GGA-PBEsol run on MgNi3B (space group #221), neutral boron vacancy, 35-atom host supercell (remark: doubtful: the average over energy may be far from the value at the Fermi level itself, and can even change the other way) finished: near-Fermi-level density of states (DOS, window half-width ≈ 0.4 eV) = 0.502 states/eV per atom
BEEF-vdW run on Ta2V3Ni (space group #166), substitutional manganese impurity at the tantalum site, 1/8 substitution finished: near-Fermi-level density of states (DOS, window half-width ≈ 0.4 eV) = 1.125 states/eV per atom, degree of spin polarisation around EF = -1.45 %, net μ_spin per cell = 2.594 μ_B, largest local magnetic moment (spin contribution) = 2.817 μ_B
r²SCAN+SOC run on NiAu4Cu3Sn4 (space group #47), neutral native tin interstitial, 24-atom host supercell finished: near-Fermi-level density of states (DOS, window half-width ≈ 0.4 eV) = 0.355 states/eV per atom
HSEsol run on V2Pd (space group #227), neutral vanadium vacancy, 24-atom host supercell (remark: doubtful: the average over energy may be far from the value at the Fermi level itself, and can even change the other way) finished: near-Fermi-level density of states (DOS, window half-width ≈ 0.4 eV) = 0.661 states/eV per atom
HSE12s run on La2Cu3PtGe4 (space group #115) finished: near-Fermi-level density of states (DOS, window half-width ≈ 0.4 eV) = 0.341 states/eV per atom
TASK run on Ir3B2 (space group #43) finished: near-Fermi-level density of states (DOS, window half-width ≈ 0.4 eV) = 0.498 states/eV per atom
GGA-PBEsol run on Cu3AsS4 (space group #215), neutral sulfur vacancy, 32-atom host supercell finished: near-Fermi-level density of states (DOS, window half-width ≈ 0.4 eV) = 0.363 states/eV per atom
r²SCAN+SOC run on Sr2Pt3AgAl4 (space group #115) finished: near-Fermi-level density of states (DOS, window half-width ≈ 0.4 eV) = 0.502 states/eV per atom
HSE06 hybrid DFT run on TaNb4VC3 (space group P3m1), Si substituting for C (next to 3 Nb and 3 V), 1 in 12 finished: near-Fermi-level density of states (DOS, window half-width ≈ 0.4 eV) = 0.331 states/eV per atom
TM run on WAlGe (space group #107) finished: near-Fermi-level density of states (DOS, window half-width ≈ 0.4 eV) = 0.444 states/eV per atom
r2SCAN meta-GGA run on Ca2RhPdN (space group #123) finished: near-Fermi-level density of states (DOS, window half-width ≈ 0.4 eV) = 0.413 states/eV per atom
r2SCAN meta-GGA run on Mg3CdSc6Ag2 (space group #107) finished: near-Fermi-level density of states (DOS, window half-width ≈ 0.4 eV) = 0.901 states/eV per atom, VRH shear modulus G = 36.20 GPa, VRH Young's modulus = 91.32 GPa, mixing enthalpy with respect to P4/mmm Mg2Sc3Ag and P4/mmm Cd2Sc3Ag = -3.047 meV/atom, Poisson's ratio (Hill) = 0.261, aggregate compressional wave velocity VP = 5.126 km/s
GGA-PBEsol run on CaYAu2Ga4 (space group #38), neutral gallium vacancy (site 1 of 2), 32-atom host supercell finished: near-Fermi-level density of states (DOS, window half-width ≈ 0.4 eV) = 0.339 states/eV per atom
r2SCAN meta-GGA run on Tl2CuNiF6 (space group #123) (remark: not the ground state) finished: near-Fermi-level density of states (DOS, window half-width ≈ 0.4 eV) = 0.156 states/eV per atom, degree of spin polarisation around EF = -96.30 %, largest local magnetic moment (spin contribution) = 1.784 μ_B
r²SCAN+SOC run on SrTiSn3 (space group P63/mmc), Nb substituting for Ti, 1 in 6 finished: near-Fermi-level density of states (DOS, window half-width ≈ 0.4 eV) = 0.511 states/eV per atom
r²SCAN-L run on Ni6TiSiGe3 (space group #187) finished: near-Fermi-level density of states (DOS, window half-width ≈ 0.4 eV) = 0.594 states/eV per atom
r²SCAN+D3(BJ)-ATM+SOC run on WTiMo2S8 (space group #25), neutral sulfur vacancy (next to 2 Mo and 1 W), 24-atom host supercell finished: near-Fermi-level density of states (DOS, window half-width ≈ 0.4 eV) = 0.337 states/eV per atom
WC run on BaAlP2O8 (space group P-3m1), neutral O vacancy (4-fold site), 36-atom cell finished: near-Fermi-level density of states (DOS, window half-width ≈ 0.4 eV) = 0.404 states/eV per atom
AM05 run on W2B (space group I4/mcm), Pb substituting for W, 25% Pb finished: near-Fermi-level density of states (DOS, window half-width ≈ 0.4 eV) = 0.473 states/eV per atom
rVV10+SOC run on YTiPt (space group P-62m) finished: near-Fermi-level density of states (DOS, window half-width ≈ 0.4 eV) = 1.137 states/eV per atom
HSE12s run on B20 NiSi finished: near-Fermi-level density of states (DOS, window half-width ≈ 0.4 eV) = 0.241 states/eV per atom
r2SCAN meta-GGA run on A15 Ti3Ir (space group #223), substitutional rhodium impurity at the iridium site, 1/8 substitution finished: near-Fermi-level density of states (DOS, window half-width ≈ 0.4 eV) = 1.252 states/eV per atom
mBEEF run on SrPtGa (space group #187), substitutional silicon impurity at the gallium site, 1/8 substitution finished: near-Fermi-level density of states (DOS, window half-width ≈ 0.4 eV) = 0.621 states/eV per atom
BEEF-vdW run on Y5Zn2Bi (space group #140), substitutional palladium impurity at the zinc site, 1/8 substitution finished: near-Fermi-level density of states (DOS, window half-width ≈ 0.4 eV) = 0.981 states/eV per atom